First-principles data

isolated aluminum adatom on the (110) surface of copper subjected to 3% tensile biaxial strain
functional: r²SCAN+rVV10
remark: this method missed its lab check on metal adatoms; one such structure, met by chance
adsorption energy from the free atom, once it has entered or rearranged the surface: -4.421 eV

single Cu adatom on Al(111) with Pb in a quarter of its top layer
functional: r²SCAN+rVV10
remark: this method missed its lab check on metal adatoms; the added element's arrangement is assumed; one such structure, met by chance
adsorption energy from the free atom, once it has entered or rearranged the surface: -4.284 eV